HISS gives monoclinic Y$_{2}$Al$_{3}$Si$_{2}$ in C2/m (-3.6% biaxial strain in the (100) plane) a density of states N(E) averaged over approximately E$_{F}$ ± 0.2 eV of 0.237 states/eV per atom.